Computed values

Task: estimate the MS-PBEl result for MgHfSe3 [R-3].
Answer: formation energy -1.25 eV/atom

Task: estimate the PET-MAD-S 1.6 (machine-learned potential) result for InAlAg₂MgSr [C2/m].
Answer: volume 23.5 Å^3/atom

Task: estimate the SevenNet-l3i5 (machine-learned potential) result for Zr₃TaC (zirconium tantalum carbide) [Pm3̄m].
Answer: Voigt–Reuss–Hill shear modulus 47.81 GPa, E_Hill 128.8 GPa, C11 243.2 GPa, C12 88.14 GPa, C44 34.21 GPa and Poisson's ratio (Voigt–Reuss–Hill average) 0.347

Task: estimate the optB86b-vdW result for CaZn2Se3 [P3m1].
Answer: hole effective mass (harmonic mean over directions) 0.516 m₀

Task: estimate the r²SCAN+rVV10 result for WHf₃Se₈ (tungsten hafnium selenide) [P6̄m2].
Answer: density of states N(E) averaged over approximately E_F ± 0.4 eV 0.208 states/eV per atom

Task: estimate the DFT-r2SCAN result for WMoO4 [Cmmm] (-2.25% uniaxial strain along [001]).
Answer: volume 10.8 Å^3/atom

Task: estimate the vdW-DF2 result for Ga₃In₂BP₆ [Pmm2].
Answer: volume 22.3 Å^3/atom

Q: What does DFT (LDA) give for intermetallic LiHfRhPb [F4̄3m]?
A: The hole effective mass (harmonic mean over directions) is 0.572 m₀.